{"formula": "8-cation-layer unsupported (100) slab of anatase TiO2 (space group I41/amd)", "case": "2×1 cell, 3 O replaced by 2 N, done 2 times on each face per 72 Å²", "xc": "r²SCAN on r²SCAN+rVV10 geometries", "remark": "not checked against measurements; these methods wrongly put other TiO2 phases below rutile", "energy of formation from bulk rutile (P42/mnm), free NH3 and free H2O at 0 K [meV per cation]": 783.2, "parent-crystal energy referenced to the bulk P42/mnm rutile phase [meV per cation]": -42.5}